Simulation summary

When a lanthanum monotelluride contact on silicon(001) is calculated with r2SCAN, the interface energy is 0.72 J/m². We ran r2SCAN on Cr3Ge on SiGe(110) and found that its interface energy is 1.54 J/m². When an Y<sub>5</sub>Ge<sub>3</sub> contact on gallium antimonide (001) is calculated with r2SCAN, the interface energy is -0.35 J/m². We ran r2SCAN on an Au<sub>3</sub>Cu contact on AlGaAs<sub>2</sub>(001) and found that its interface energy is 0.53 J/m². When RhAs on AlN(000-1) is calculated with r2SCAN, the interface energy is 1.93 J/m². When a CoGa<sub>3</sub> contact on O-terminated diamond(110) is calculated with r2SCAN, the interface energy is 0.14 J/m². We ran r2SCAN on a VZn<sub>3</sub> contact on α-Ga<sub>2</sub>O<sub>3</sub>(0001) and found that its interface energy is 1.59 J/m². We ran r2SCAN on a LaRh<sub>2</sub> contact on Ga<sub>2</sub>AsP(001) and found that its interface energy is -0.37 J/m².